DFT results

compound  symmetry  system  experimental value  functional  remark  result
Zr2Pt2GeC  R3m  -  -  PBEsol  -  frequency of the lowest Γ-point optical mode (negative values denote imaginary frequencies) 42.02 cm⁻¹
Be2GeSiP4  I-4  -  -  evGW@r2SCAN  -  calculated VBM–CBM gap 1.86 eV
SrHfF6  Fm-3m  -  -  r2SCAN  -  mass per unit volume 3.659 g/cm^3; average nearest-neighbor distance 2.054 Å; a 8.837 Å; mean distance d_avg of the 6 nearest atoms from the Hf site 2.003 Å
VS2  R3m  -3.6% uniaxial strain along [1-100], other dimensions held  -  rVV10  -  density of states within about 0.2 eV of the Fermi energy 0.469 states/eV per atom; average electron speed at the Fermi level 1.797 10⁵ m/s; spin polarisation of the electronic states near the Fermi level -43.64 %; largest on-site spin moment 0.736 μB; strain energy per atom 12.65 meV atom⁻¹; applied uniaxial stress (σ > 0 for tension) -6.562 GPa
Ni2WCu  P4/mmm  -  -  LDA  -  calculated VBM–CBM gap 0.00 eV
chalcopyrite zinc silicon diphosphide  -  -  band gap 2.13 eV (77 K, pseudodirect or indirect, weak, E perpendicular to c, possibly defect-related, absorption)  HSE06  -  calculated VBM–CBM gap 2.02 eV
trimanganese silicide  Pm-3n  -  -  PBEsol+SOC  -  net magnetization 0.41 μB per atom
Te2Se  R3m  biaxially strained by -1.2% in the (0001) plane  -  rev-vdW-DF2  -  frequency of the lowest Γ-point optical mode (negative values denote imaginary frequencies) 91.96 cm⁻¹; directionally averaged lattice thermal conductivity κL at 300 K 3.464 W/m·K; κ_lat ⊥ c at 300 K 4.644 W/m·K; c-axis κ_lat at 300 K 1.104 W/m·K; mean phonon thermal conductivity κph at 300 K, excluding phonon-isotope scattering 3.505 W/m·K
Ti-Ir-Rh compound TiIrRh2  P4/mmm  -  -  r2SCAN+SOC  -  density of states within about 0.4 eV of the Fermi energy 0.790 states/eV per atom
ZrRuTe  F-43m  -  -  N12  doubtful  mean high-frequency relative permittivity 16.99; direction-averaged n(0) 4.122
manganese tin sulfide (MnSnS4)  P2/m  -  -  rVV10  -  enthalpy of formation -0.56 eV/atom
TaMoSe3Te  P3m1  -  -  optB88-vdW  doubtful: it includes the strain energy of another functional's geometry  enthalpy of formation -0.62 eV/atom
BaPdZnGa  R3m  -  -  LDA  doubtful: it includes the strain energy of another functional's geometry  enthalpy of formation -0.48 eV/atom
AgTeO  P1  biaxially strained by -3% in the (001) plane  -  r2SCAN  without LO-TO splitting  maximum zone-center phonon frequency (no LO-TO splitting) 666 cm⁻¹
NaLaAuAs  F-43m  -  -  PET-OMat-S (machine-learned potential)  -  bulk modulus B 53 GPa
calcium rhodium nickel germanide (CaRhNiGe2)  I-4m2  -  -  SevenNet-l3i5 (machine-learned potential)  -  volume per atom 17.7 Å³ per atom
Ti-Al compound Ti2Al3  Fdd2  -  -  HISS+SOC  -  calculated VBM–CBM gap 0.00 eV
Au2SnSSe2  Cmc21  -  -  HSE06  -  calculated Eg (direct) 1.926 eV
Ag4TeS7  P1  -  -  HSE06  -  calculated VBM–CBM gap 2.12 eV
half-Heusler HfCoBi  -  -  -  PET-OMat-S (machine-learned potential)  -  aggregate compressional wave velocity VP 4.117 km/s; transverse wave speed cT in a polycrystalline solid 2.350 km/s; Debye temperature from elastic constants 287.2 K
Mg-Ga compound MgGa5  P-62m  -  -  LDA (VWN)  doubtful  density of states within about 0.2 eV of the Fermi energy 0.362 states/eV per atom
aluminum bromide (AlBr2)  C2/m  -  -  HSE06+D3  -  volume per atom 34.8 Å³ per atom
Ba-Sr compound BaSr  Pm-3m  -  -  HSE03  -  density of states within about 0.2 eV of the Fermi energy 1.343 states/eV per atom; average electron speed at the Fermi level 2.645 10⁵ m/s
AgTlSSe  I212121  -  -  BLYP  -  volume per atom 31.1 Å³ per atom